Compound & Symmetry & System & Method & DOS near E$_{F}$ (about ±0.4 eV) [states/eV per atom] \\
\hline
Hf$_{3}$TiAl$_{8}$ & R3m, No. 160 & Nb$_{Ti}$, 1 in 4 & r2SCAN+D3(BJ)+SOC & 0.384 \\
SrNiGe$_{3}$ & I4mm, No. 107 & Fe$_{Ni}$, 1 in 5 & r2SCAN-L & 0.388 \\